Calculated properties

| Crystal | Symmetry | Theory | Atomic volume [A^3/atom] |
|---|---|---|---|
| CaZr4Pd5 | P4/mmm | r²SCAN | 19.5 |
| La6Pt13Ga4 | Im-3m | r²SCAN | 20.1 |
| MgHf3Rh4 intermetallic | R-3m, #166 | r²SCAN | 16.7 |
| nickel platinum germanide Ni2Pt5Ge | Pbam, #55 | r²SCAN | 14.2 |